{"formula": "Zn4Pd2La3", "sg": "C2/m, no. 12", "xc": "DFT-r2SCAN", "remark": "metallic, and in good metals electrons carry most of the heat", "K/G": 4.37, "longitudinal sound velocity vL [km s⁻¹]": 3.44, "sound velocity vT (shear mode) [km s⁻¹]": 1.44, "average acoustic velocity [km s⁻¹]": 1.63, "Debye temperature θD [K]": 171, "κL,min [W m⁻¹ K⁻¹]": 0.44}
{"formula": "C12H20Si2", "sg": "C2221, no. 20", "xc": "DFT-HSE06", "calculated Eg [eV]": 6.0}